formula  symmetry  system  method  surface energy [J/m2]
Ga2NP (11-20)  P3m1  5.3 Å film  PET-OMAD-S (machine-learned potential)  0.7
HfZrO4  P-421m  (001) surface, 6.4 Å film  r2SCAN meta-GGA  1.7